Simulation summary

Compound  Symmetry  Method  Density [g/cm³]  Mean distance to the nearest neighbour [Å]  Lattice constant a [Å]  Lattice constant c [Å]  Mean distance from the Mg site to its 4 nearest neighbours [Å]
Mg2Hg2ZnS5  I-4m2, #119  r2SCAN  4.822  2.442  4.032  28.61  2.449